S impurity at an interstitial site in the Σ75 asymmetric GB of fcc Cu, θ = 52.2°, (3 -4 0)/(2 -11 10), stability rank 33 (of 62 sites, from the most stable down) by ML interatomic potential, 1.04 solute atoms per nm² of area | DFT (r2SCAN) (remark: the solute changed the boundary's structure) | shortest S-Cu distance: 2.37 Å | Bader charge of the S solute: -0.76 e | Voronoi volume of the S solute: 13.3 Å³
S substituting for Al at the (211) twin boundary in θ-CuAl2, 1.36 solutes per nm² of boundary | DFT (r2SCAN) (remark: may include another fault beside the boundary) | shortest S-Cu distance: 2.34 Å | shortest S-Al distance: 2.37 Å | expansion normal to the boundary, relative to the clean one: 0.04 Å